First-principles data

Sn4S5Se3 (space group R3m), -0.75% uniaxial strain along [1-100] by r2SCAN => atomic volume 24.9 Å³ per atom